Formula & Space group & System & Method & Result \\
\hline
orthorhombic MoCr2C2 & Pnma & - & a learned potential, on a structure that the potential relaxed and DFT didn't & volume of the MLFF-optimized structure without DFT optimization 9.45 A^3/atom; E_f (MLIP energy and geometry, not DFT-relaxed) -0.060 eV atom⁻¹; MLIP energy above competing phases (MLIP-relaxed structure, no DFT relaxation) 55 meV per atom \\
monoclinic Tl6Mg5PdO16 & P2/m & light: lamp, lifetime: 1, gap: HSE06, bands: semilocal & HSE06, with r²SCAN's spin-orbit correction & calculated band-gap energy (E_g) in the PV cell 1.79 eV \\
cubic KPtTl & F-43m & - & r²SCAN & net magnetization 0.00 μB/atom \\
monoclinic FeIn2Si & P2_1/m & spin-paired calculation & r²SCAN & V/N 18.5 A^3/atom \\
rhombohedral Ba7Cu3Nb4O21 & R3 & - & r²SCAN & density 6.58 g/cm³; energy relative to the most stable decomposition products 24 meV per atom; cohesive energy of the solid 5.86 eV atom⁻¹ \\
cubic SrMnWO6 & F-43m & - & r²SCAN+U & V/N 12.1 A^3/atom \\
monoclinic GeTeSe & C2/m & - & r²SCAN+rVV10 & formation enthalpy -0.12 eV atom⁻¹ \\
orthorhombic BaBiSnF7 & P2_12_12_1 & - & r²SCAN+rVV10 & V/N 16.0 A^3/atom \\